Simulation summary

SrLiH₂I (Cmcm, No. 63) was studied in r²SCAN, where its density equals 3.70 g/cm³, its energy above competing phases equals 44 meV/atom and its cohesive energy equals 2.82 eV/atom.

Within r²SCAN with spin-orbit coupling, SnZnK₂ (Cmcm, No. 63) is found to have an inversion energy by r2SCAN (negative if inverted) of 0.75 eV.

Rb3AuSiF6 (P4/mbm) was studied in r²SCAN, where its volume equals 21 Å³/atom.

Within r²SCAN, NaTi2CO2 (P-3m1) is found to have a volume of 10 Å³/atom.

2H-NbLiSe₂ was studied in DD-r²SCANH with spin-orbit coupling, where its excess of the least direct gap over the band gap by DD-r2SCANH equals 0.60 eV.

LiBrCl₂ (C2/m, No. 12) was studied in DD-r²SCANH with spin-orbit coupling, where its excess of the least direct gap over the band gap by DD-r2SCANH equals 0.06 eV.

Within GGA-PBEsol, Co2P (Fm-3m) is found to have a phonon-limited resistivity at 300 K along the best direction of 4.76 μΩ cm, a ratio of the highest to the lowest resistivity by direction of 1.00, a phonon-limited resistivity at 77 K by Ziman's formula of 0.44 μΩ cm, a rise of the phonon-limited resistivity with temperature at 300 K of 0.40 % per K, a Drude lifetime of the electrons at 300 K of 30.6 fs and a plasma energy in PBEsol of 5.80 eV.

Within r²SCAN+rVV10, Pd₄Nb₅P₄ (I4/m, No. 87) is found to have a net moment of 0.0 μB/atom.